Relaxed structures from a DFT study of the Si vacancy at the Si core of the 90° Shockley partial in SiC (F-43m)

They can include metastable forms and reference structures, such as a clean host or a free molecule. Learned potentials proposed many of the starting structures, and made any amorphous part.

The defect in the dipole's cell (C288Si287, net moment 2 μB), relaxed in r2SCAN:
575
Lattice="15.0888 -15.1411 0.0158 16.9147 15.1411 -0.0209 0 0 12.3218" pbc="T T T"
C 15.715 -12.924 0.016
Si 17.462 -12.279 0.018
C 12.054 -10.415 0.017
C 17.394 -10.392 0.009
Si 13.837 -9.778 0.015
C 8.444 -7.88 0.027
C 13.824 -7.883 0.012
Si 15.608 -7.252 0.007
Si 10.244 -7.244 0.011
C 15.645 -5.362 0.005
Si 22.702 -4.789 0.017
Si 6.637 -4.66 0.031
Si 12.094 -4.718 0.006
C 22.755 -2.901 0.021
C 27.851 -2.92 0.009
C 12.195 -2.826 0.001
C 6.601 -2.729 0.038
Si 2.901 -2.185 0.025
C 2.659 -0.298 0.035
Si 0.836 0.326 0.007
C 27.269 2.157 0.01
C 5.835 2.315 0
Si 29.046 2.829 0
C 12.84 4.74 -0.007
C 18.147 4.737 -0.001
C 23.546 4.685 0.033
Si 25.35 5.332 0.012
Si 14.61 5.365 -0.005
Si 19.947 5.361 0.006
C 14.629 7.247 0.002
C 19.973 7.264 0.007
Si 11.1 7.84 0.012
Si 16.397 7.886 0
Si 21.766 7.904 0.016
C 11.083 9.706 0.043
C 16.37 9.776 -0.001
C 21.758 9.818 0.011
Si 12.83 10.35 0.004
Si 18.138 10.415 0
C 18.05 12.306 -0.005
Si 14.478 12.906 -0.013
Si 8.47 -2.176 0.058
Si 10.775 0.446 0.065
Si 6.151 0.475 0.136
Si 23.54 2.757 0.068
Si 24.526 -2.326 0.17
C 25.058 -0.501 0.609
Si 8.526 0.335 1.03
C 26.595 -0.496 1.32
C 8.42 2.269 1.43
C 20.021 -10.348 1.531
C 16.49 -7.881 1.547
C 21.778 -7.893 1.52
Si 23.547 -7.302 1.538
Si 18.26 -7.244 1.541
C 18.292 -5.364 1.54
Si 20.068 -4.752 1.539
Si 9.39 -4.708 1.547
Si 14.773 -4.729 1.547
C 20.149 -2.867 1.535
C 9.469 -2.823 1.533
C 14.877 -2.837 1.545
Si 11.337 -2.176 1.539
Si 16.691 -2.204 1.535
C 22.168 -0.381 1.487
C 11.655 -0.301 1.541
C 16.918 -0.317 1.519
Si 13.434 0.325 1.534
Si 18.748 0.312 1.494
Si 30.184 0.312 1.516
C 3.252 2.237 1.545
C 13.613 2.211 1.524
C 18.949 2.2 1.524
Si 15.399 2.845 1.529
Si 20.786 2.806 1.532
Si 4.963 2.933 1.53
Si 10.157 2.903 1.502
C 15.48 4.732 1.535
C 20.841 4.712 1.544
C 26.242 4.666 1.546
C 10.203 4.765 1.519
Si 6.698 5.385 1.482
Si 11.97 5.363 1.533
Si 17.264 5.367 1.537
C 11.983 7.23 1.549
C 17.289 7.26 1.541
Si 13.743 7.866 1.544
Si 19.072 7.895 1.544
C 13.716 9.745 1.548
C 19.05 9.793 1.543
Si 15.467 10.394 1.539
Si 20.833 10.442 1.548
C 15.38 12.281 1.528
Si 17.121 12.932 1.531
C 16.905 14.824 1.522
C 13.055 -12.935 1.553
Si 14.817 -12.295 1.557
C 14.738 -10.405 1.554
Si 11.131 -9.806 1.56
Si 16.505 -9.768 1.55
C 11.131 -7.89 1.557
Si 12.93 -7.255 1.554
Si 7.545 -7.232 1.571
C 23.545 -5.452 1.552
C 12.968 -5.354 1.553
C 7.56 -5.299 1.567
Si 25.294 -4.844 1.621
C 3.846 -2.803 1.57
Si 21.925 -2.272 1.55
Si 26.97 -2.332 1.556
Si 5.632 -2.115 1.592
C 5.321 -0.238 1.648
Si 3.486 0.353 1.583
Si 26.269 2.726 1.557
Si 22.65 5.33 1.572
C 22.668 7.255 1.558
C 25.267 -2.999 1.713
C 24.381 2.108 1.659
Si 23.918 0.232 1.87
C 9.03 -0.303 2.85
Si 8.601 -2.126 3.049
C 29.289 -0.336 3.018
Si 21.334 0.269 3.016
Si 27.408 0.264 2.968
C 10.99 2.226 3.04
Si 7.566 2.934 2.979
C 7.573 4.793 3.02
C 15.712 -12.925 3.098
Si 17.459 -12.281 3.101
C 12.05 -10.423 3.098
C 17.392 -10.397 3.09
Si 13.834 -9.782 3.094
Si 19.144 -9.748 3.081
C 8.442 -7.887 3.108
C 13.823 -7.887 3.093
C 19.129 -7.879 3.08
Si 15.607 -7.254 3.087
Si 20.896 -7.276 3.066
Si 10.242 -7.246 3.104
C 15.646 -5.364 3.085
C 20.906 -5.417 3.076
C 10.269 -5.332 3.104
Si 22.672 -4.848 3.085
Si 12.085 -4.712 3.097
Si 17.431 -4.731 3.081
Si 6.655 -4.638 3.11
C 22.678 -3.021 3.085
C 27.855 -2.904 3.103
C 12.171 -2.812 3.103
C 17.532 -2.845 3.077
C 6.652 -2.672 3.112
Si 2.877 -2.192 3.102
Si 14.018 -2.196 3.089
Si 19.323 -2.223 3.073
C 2.624 -0.303 3.105
C 14.251 -0.311 3.088
C 19.536 -0.334 3.052
Si 0.827 0.325 3.083
Si 10.792 0.341 3.054
Si 16.073 0.323 3.071
C 16.265 2.21 3.067
C 21.651 2.157 3.096
C 27.244 2.163 3.07
C 5.804 2.364 3.072
Si 12.764 2.846 3.062
Si 18.071 2.84 3.067
Si 29.034 2.818 3.068
C 12.834 4.728 3.073
C 18.149 4.735 3.075
C 23.542 4.681 3.134
Si 25.35 5.326 3.095
Si 9.335 5.387 3.054
Si 14.607 5.359 3.075
Si 19.949 5.359 3.083
C 9.337 7.244 3.07
C 14.626 7.241 3.081
C 19.975 7.265 3.084
Si 11.106 7.84 3.094
Si 16.394 7.882 3.081
Si 21.77 7.906 3.093
C 11.094 9.695 3.125
C 16.364 9.77 3.079
C 21.766 9.829 3.088
Si 12.83 10.355 3.093
Si 18.13 10.409 3.08
C 18.035 12.298 3.073
Si 14.473 12.916 3.061
Si 5.987 0.517 3.24
Si 23.528 2.757 3.188
Si 24.36 -2.349 3.266
C 23.844 -0.514 3.732
Si 8.085 0.509 4.22
C 22.301 -0.502 4.402
C 8.427 2.319 4.518
C 13.039 -12.939 4.631
Si 14.809 -12.3 4.637
C 14.734 -10.409 4.636
C 20.023 -10.354 4.627
Si 11.15 -9.784 4.642
Si 16.502 -9.771 4.631
C 11.142 -7.878 4.642
C 16.488 -7.884 4.628
C 21.777 -7.877 4.607
Si 12.936 -7.25 4.635
Si 23.547 -7.285 4.626
Si 7.543 -7.232 4.648
Si 18.258 -7.249 4.62
C 12.974 -5.354 4.632
C 18.288 -5.371 4.621
C 23.547 -5.43 4.638
C 7.551 -5.301 4.649
Si 20.063 -4.767 4.616
Si 9.367 -4.668 4.644
Si 14.776 -4.729 4.626
C 20.136 -2.892 4.616
C 3.815 -2.829 4.638
C 14.882 -2.839 4.623
C 9.404 -2.741 4.646
Si 21.908 -2.329 4.608
Si 26.966 -2.273 4.634
Si 16.692 -2.203 4.617
Si 5.582 -2.141 4.649
C 26.74 -0.381 4.553
C 16.913 -0.316 4.611
Si 13.402 0.338 4.629
Si 18.725 0.316 4.597
Si 30.161 0.309 4.582
C 3.248 2.234 4.63
C 13.62 2.218 4.605
C 18.935 2.206 4.612
Si 15.407 2.845 4.607
Si 20.766 2.82 4.62
Si 26.339 2.806 4.644
Si 4.969 2.921 4.622
Si 10.181 2.898 4.575
C 15.484 4.733 4.614
C 20.833 4.721 4.628
C 26.278 4.711 4.63
C 10.208 4.764 4.593
Si 6.693 5.404 4.572
Si 11.976 5.367 4.615
Si 17.267 5.365 4.617
C 11.986 7.233 4.631
C 17.288 7.256 4.62
C 22.663 7.26 4.638
Si 13.747 7.866 4.623
Si 19.069 7.888 4.624
C 13.72 9.741 4.627
C 19.041 9.782 4.621
Si 15.467 10.397 4.619
Si 20.819 10.424 4.625
C 15.378 12.287 4.608
Si 17.12 12.934 4.612
C 16.9 14.826 4.6
Si 25.304 -4.828 4.679
C 25.283 -2.975 4.739
Si 11.289 -2.156 4.652
C 5.156 -0.281 4.708
C 11.537 -0.271 4.664
Si 3.417 0.34 4.665
C 24.555 2.141 4.745
Si 22.643 5.341 4.654
Si 24.99 0.258 4.956
C 7.819 -0.279 5.928
Si 21.506 0.261 6.046
Si 19.335 -2.22 6.148
Si 8.324 -2.123 6.112
C 19.623 -0.336 6.097
C 29.371 -0.339 6.138
Si 16.068 0.325 6.146
Si 27.573 0.263 6.089
C 21.683 2.159 6.137
C 5.869 2.266 6.141
C 11.064 2.345 6.131
Si 7.579 2.95 6.063
Si 12.815 2.897 6.146
C 7.572 4.801 6.104
Si 9.339 5.39 6.13
C 9.34 7.244 6.147
C 15.711 -12.925 6.181
Si 17.458 -12.281 6.181
C 12.055 -10.417 6.182
C 17.393 -10.394 6.172
Si 13.837 -9.779 6.178
Si 19.145 -9.736 6.16
C 8.443 -7.878 6.189
C 13.825 -7.884 6.175
C 19.136 -7.863 6.16
Si 15.609 -7.252 6.169
Si 20.907 -7.253 6.152
Si 10.24 -7.235 6.181
C 15.647 -5.361 6.167
C 20.93 -5.379 6.16
C 10.27 -5.315 6.177
Si 22.703 -4.787 6.177
Si 6.606 -4.688 6.188
Si 12.09 -4.712 6.171
Si 17.433 -4.73 6.161
C 22.756 -2.9 6.182
C 27.853 -2.916 6.171
C 6.533 -2.796 6.189
C 12.187 -2.82 6.166
C 17.537 -2.841 6.157
Si 2.888 -2.189 6.189
Si 14.024 -2.196 6.162
C 2.637 -0.302 6.224
C 14.259 -0.312 6.156
Si 0.826 0.325 6.184
Si 6.059 0.372 6.188
C 16.263 2.212 6.151
C 27.269 2.158 6.173
Si 18.067 2.844 6.151
Si 23.54 2.757 6.229
Si 29.046 2.828 6.164
C 18.146 4.735 6.16
C 23.546 4.685 6.195
C 12.862 4.763 6.155
Si 25.35 5.333 6.174
Si 14.624 5.377 6.157
Si 19.945 5.357 6.167
C 14.636 7.256 6.163
C 19.966 7.256 6.168
Si 11.105 7.852 6.173
Si 16.401 7.889 6.161
Si 21.756 7.892 6.176
C 11.086 9.715 6.204
C 16.369 9.777 6.16
C 21.736 9.794 6.169
Si 12.832 10.355 6.166
Si 18.134 10.413 6.161
C 18.042 12.303 6.157
Si 14.48 12.908 6.15
Si 24.527 -2.325 6.331
Si 10.895 0.5 6.272
C 25.059 -0.5 6.77
Si 8.798 0.536 7.269
C 26.594 -0.494 7.482
C 22.168 -0.38 7.648
C 8.443 2.347 7.571
C 13.057 -12.936 7.717
Si 14.819 -12.295 7.721
C 14.739 -10.406 7.717
C 20.028 -10.36 7.687
Si 11.131 -9.803 7.722
Si 16.506 -9.768 7.712
C 11.131 -7.883 7.72
C 16.492 -7.882 7.708
C 21.776 -7.88 7.689
Si 12.931 -7.252 7.715
Si 23.547 -7.295 7.702
Si 7.547 -7.223 7.731
Si 18.261 -7.245 7.701
C 12.969 -5.352 7.713
C 18.293 -5.364 7.701
C 23.545 -5.446 7.715
C 7.556 -5.286 7.725
Si 20.069 -4.751 7.701
Si 14.773 -4.728 7.707
Si 9.366 -4.632 7.698
C 20.15 -2.867 7.696
C 3.845 -2.799 7.732
C 14.878 -2.835 7.704
C 9.402 -2.676 7.659
Si 21.925 -2.272 7.711
Si 26.97 -2.33 7.718
Si 16.693 -2.202 7.695
Si 11.329 -2.147 7.695
C 11.706 -0.297 7.75
C 16.921 -0.315 7.68
Si 13.465 0.328 7.718
Si 18.749 0.313 7.654
Si 30.187 0.312 7.686
C 3.265 2.235 7.702
C 13.633 2.218 7.69
C 18.95 2.202 7.686
Si 26.269 2.728 7.719
Si 15.412 2.849 7.694
Si 20.787 2.807 7.694
Si 4.982 2.912 7.677
Si 10.192 2.956 7.655
C 15.488 4.737 7.698
C 20.842 4.713 7.706
C 26.243 4.669 7.708
C 10.216 4.801 7.68
Si 22.651 5.333 7.734
Si 6.693 5.405 7.651
Si 11.985 5.382 7.693
Si 17.269 5.37 7.7
C 11.99 7.244 7.71
C 17.291 7.263 7.703
C 22.669 7.259 7.719
Si 13.749 7.874 7.704
Si 19.073 7.896 7.706
C 13.72 9.751 7.71
C 19.05 9.795 7.704
Si 15.47 10.398 7.701
Si 20.832 10.441 7.708
C 15.384 12.284 7.693
Si 17.125 12.934 7.698
C 16.91 14.825 7.701
Si 25.295 -4.84 7.783
Si 5.632 -2.127 7.755
C 5.411 -0.231 7.826
Si 3.524 0.356 7.754
C 24.381 2.109 7.821
C 25.268 -2.997 7.876
Si 23.918 0.233 8.031
C 8.933 -0.119 9.104
Si 27.407 0.264 9.13
Si 7.571 2.945 9.126
Si 19.147 -9.75 9.237
C 19.131 -7.88 9.238
Si 15.609 -7.254 9.247
Si 20.896 -7.272 9.233
C 15.647 -5.364 9.245
C 20.905 -5.415 9.24
C 10.261 -5.291 9.247
Si 22.672 -4.847 9.248
Si 17.432 -4.731 9.241
C 22.678 -3.02 9.247
C 17.533 -2.844 9.237
Si 14.023 -2.192 9.247
Si 19.324 -2.222 9.234
Si 8.562 -2.025 9.232
C 19.538 -0.333 9.213
C 29.287 -0.336 9.181
Si 16.087 0.324 9.239
Si 21.335 0.27 9.177
Si 10.797 0.371 9.243
C 11.003 2.242 9.189
C 16.271 2.212 9.233
C 27.245 2.164 9.231
C 5.818 2.373 9.233
Si 18.075 2.843 9.231
Si 29.035 2.819 9.229
Si 12.775 2.854 9.222
C 12.837 4.732 9.233
C 18.153 4.738 9.238
C 7.576 4.8 9.185
Si 9.335 5.392 9.217
Si 14.61 5.362 9.237
Si 19.952 5.363 9.245
C 9.338 7.247 9.234
C 14.629 7.245 9.243
C 19.979 7.271 9.246
Si 16.398 7.886 9.243
C 16.37 9.775 9.242
C 21.773 9.84 9.249
Si 18.138 10.415 9.243
C 18.051 12.306 9.239
Si 14.474 12.916 9.223
C 15.724 -12.924 9.26
Si 17.471 -12.282 9.261
C 12.051 -10.422 9.257
C 17.396 -10.398 9.251
Si 13.835 -9.782 9.255
C 8.443 -7.877 9.269
C 13.825 -7.886 9.252
Si 10.238 -7.225 9.256
Si 12.087 -4.702 9.252
Si 6.662 -4.625 9.27
C 27.855 -2.904 9.266
C 12.171 -2.808 9.254
C 6.659 -2.662 9.277
Si 2.9 -2.185 9.271
C 2.685 -0.295 9.285
C 14.277 -0.309 9.263
Si 0.857 0.328 9.254
C 21.652 2.159 9.257
Si 23.529 2.76 9.35
C 23.543 4.686 9.295
Si 25.351 5.332 9.256
Si 11.106 7.842 9.256
Si 21.774 7.914 9.254
C 11.094 9.696 9.287
Si 12.831 10.356 9.255
Si 24.359 -2.349 9.428
Si 6.162 0.565 9.419
C 23.844 -0.513 9.893
C 8.012 0.738 9.934
C 22.301 -0.501 10.563
C 8.384 2.121 10.598
C 26.737 -0.382 10.713
Si 30.164 0.31 10.739
Si 10.14 2.836 10.718
C 10.182 4.721 10.75
Si 6.698 5.398 10.736
C 13.043 -12.938 10.79
Si 14.813 -12.299 10.796
C 14.735 -10.408 10.795
C 20.024 -10.343 10.785
Si 11.15 -9.781 10.797
Si 16.504 -9.771 10.79
C 11.142 -7.874 10.792
C 16.488 -7.884 10.788
C 21.779 -7.882 10.772
Si 23.548 -7.289 10.79
Si 7.547 -7.223 10.811
Si 12.937 -7.249 10.791
Si 18.258 -7.249 10.78
C 12.975 -5.353 10.787
C 18.287 -5.371 10.781
C 23.547 -5.432 10.801
C 7.561 -5.284 10.81
Si 20.062 -4.765 10.779
Si 25.304 -4.83 10.842
Si 14.777 -4.729 10.785
Si 9.372 -4.65 10.799
C 20.135 -2.891 10.778
C 3.857 -2.8 10.808
C 14.884 -2.84 10.782
C 9.423 -2.701 10.799
Si 21.907 -2.329 10.769
Si 26.964 -2.274 10.795
Si 11.307 -2.153 10.804
Si 16.695 -2.203 10.778
Si 5.645 -2.11 10.82
C 11.546 -0.274 10.82
C 16.923 -0.317 10.777
Si 13.406 0.336 10.793
Si 18.73 0.317 10.76
Si 3.516 0.355 10.837
C 3.265 2.238 10.791
C 13.611 2.216 10.769
C 18.938 2.207 10.775
Si 15.403 2.845 10.771
Si 20.768 2.822 10.782
Si 26.339 2.807 10.804
Si 4.974 2.938 10.782
C 15.482 4.733 10.777
C 20.836 4.725 10.79
C 26.278 4.713 10.79
Si 11.96 5.344 10.774
Si 22.645 5.346 10.816
Si 17.267 5.368 10.779
C 11.977 7.217 10.792
C 17.291 7.26 10.782
C 22.667 7.268 10.8
Si 13.741 7.858 10.784
Si 19.075 7.897 10.786
C 13.719 9.736 10.788
C 19.055 9.795 10.783
Si 15.467 10.395 10.78
Si 20.839 10.445 10.789
C 15.381 12.287 10.769
Si 17.125 12.935 10.773
C 16.907 14.826 10.756
C 25.282 -2.977 10.9
C 5.353 -0.235 10.897
C 24.556 2.142 10.905
Si 24.989 0.258 11.117
Si 21.507 0.261 12.208
Si 27.571 0.262 12.246
Si 7.577 2.872 12.213
C 7.582 4.75 12.248
Si 19.144 -9.731 12.321
C 19.135 -7.86 12.321
Si 20.907 -7.255 12.313
C 20.929 -5.381 12.322
C 10.277 -5.333 12.324
Si 17.432 -4.731 12.322
C 17.536 -2.842 12.319
Si 14.029 -2.2 12.321
Si 19.335 -2.219 12.31
C 14.262 -0.316 12.315
C 19.625 -0.336 12.26
C 29.368 -0.34 12.293
Si 16.069 0.322 12.307
C 16.26 2.211 12.312
C 21.684 2.16 12.298
C 11.008 2.29 12.287
Si 18.066 2.844 12.312
Si 12.774 2.869 12.305
Si 9.335 5.364 12.29
C 9.338 7.225 12.307
